Calculated properties

1. Pt2Al (I4/mmm): PET-OMat-S (machine-learned potential) C44 65.87 GPa, Poisson's ratio from the Hill-averaged bulk and shear moduli 0.351, polycrystalline longitudinal elastic wave velocity v_l 4.298 km/s, polycrystalline transverse sound velocity 2.057 km/s, θ_D^el 279.8 K
2. Cu1 Pt1 Sc3 (P2/m), 1/1 superlattice: DFT-LDA (remark: doubtful: it includes the strain energy of another functional's geometry) ΔH_f -0.55 eV per atom